First-principles data

Within PBEsol, RuPtO$_4$ [#65] is found to have an energy of formation of -0.87 eV/atom.
Within PBE, Ge$_3$Si$_3$N$_8$ [#5] (+3% biaxial strain in the (001) plane) is found to have a mean electron mass of 0.33 m_e.
Within PBE, Sc$_4$In$_3$N$_7$ [#12] (-2% uniaxial strain along [010]) is found to have a static permittivity of 49.7.
SnGeS$_2$ [#31] (+5.4% shear strain between [001] and [100]) was studied in GLLB-SC, where its hole mass (harmonic mean over directions) equals 0.369 m_e.